- GaAl4N5 (P3m1), temperature: 300, grain: 20: Boltzmann equation in PET-MAD, on a structure that the potential relaxed and DFT didn't orientationally averaged κph at room temperature from the BTE with MLIP force constants 138.39 W m-1 K-1, Tr(κL)/3 of the isotope-pure crystal at room temperature from the phonon Boltzmann equation with an ML interatomic potential 147.19 W m-1 K-1, avg. phonon linewidth/frequency (300 K, BTE, ML potential) 0.19 %, relative weight of the four-phonon channel in the scattering of phonons that carry heat, from MLIP-based Boltzmann transport at room temperature 2.3 %, MLIP-BTE mean free path Λ50 at 50% thermal conductivity accumulation at room temperature 131.5 nm, average lattice thermal conductivity at room temperature for a grain size of 20 nm (BTE, machine-learning potential) 21.14 W m-1 K-1